crystal	symmetry	theory	result
PtAg3	Pm-3m	PBEsol	volume per atom 16.1 Å3/atom
B3 Os2	P6_3/mmc	PBEsol	C44 227.8 GPa; Poisson's ratio ν_H in the Hill approximation 0.254; isotropic aggregate V_P 6.630 km s⁻¹; aggregate shear-wave velocity V_S 3.806 km s⁻¹; Debye temperature from elastic wave velocities 594.9 K